Computed values

Formula	Space group	Functional	Remark	Result
TaVGe	P4/nmm	PET-OMAD-S (machine-learned potential)	doubtful: the cell is unstable against strain in DFT	elastic constant C11 211.0 GPa; elastic constant C12 225.0 GPa; elastic constant C13 123.3 GPa; elastic constant C33 336.5 GPa; elastic constant C44 50.58 GPa
K$_2$TiRuF$_6$	Fm-3m	GGA-PBEsol	doubtful	elastic constant C11 61.35 GPa; elastic constant C12 54.40 GPa; elastic constant C44 -2.75 GPa; largest spin moment on one atom 2.259 μB
SrAg$_2$Te$_2$	P-3m1	DFT-LDA	doubtful: the cell is unstable against strain in DFT	elastic constant C11 75.62 GPa; elastic constant C12 47.13 GPa; elastic constant C13 40.25 GPa; elastic constant C33 75.08 GPa; elastic constant C44 -30.34 GPa
ScPd$_2$ZnGa$_2$	P-3m1	PET-OMat-S (machine-learned potential)	-	elastic constant C11 172.5 GPa; elastic constant C12 104.9 GPa; elastic constant C13 67.11 GPa; elastic constant C33 117.6 GPa; elastic constant C44 2.95 GPa
Ba$_2$PtCu	R3m	SevenNet-0 (machine-learned potential)	-	elastic constant C11 43.36 GPa; elastic constant C12 25.19 GPa; elastic constant C13 -0.04 GPa; elastic constant C33 -0.11 GPa; elastic constant C44 -0.04 GPa
NaAgZnS$_2$	P3m1	BEEF-vdW	doubtful: the cell is unstable against strain in DFT	elastic constant C11 43.49 GPa; elastic constant C12 43.66 GPa; elastic constant C13 14.03 GPa; elastic constant C33 53.42 GPa; elastic constant C44 10.17 GPa
Ni$_3$Ag$_3$O$_4$	R-3m	PET-OMat-S (machine-learned potential)	-	elastic constant C11 51.71 GPa; elastic constant C12 34.99 GPa; elastic constant C13 19.80 GPa; elastic constant C33 39.94 GPa; elastic constant C44 -0.26 GPa
YMoGe	P4/nmm	PET-OMat-S (machine-learned potential)	-	elastic constant C11 122.7 GPa; elastic constant C12 137.5 GPa; elastic constant C13 63.00 GPa; elastic constant C33 167.7 GPa; elastic constant C44 59.76 GPa